Calculations on the (041) Mg₂RhBeB₅ surface (space group #55) with DFT-r2SCAN yield a surface energy σ of 1.55 J/m².

Calculations on the (100) NaCl-type lanthanum monotelluride surface with r²SCAN+rVV10 yield a surface energy σ of 0.57 J/m².

Calculations on the (100) Hf₃NiPt₂ surface (space group #62) (no spin) with DFT-r2SCAN yield a surface energy σ of 2.01 J/m².

With DFT-r2SCAN, we obtain for the (0001) Ca₂AlTaO₆ surface (space group #146) a surface energy σ of 1.00 J/m².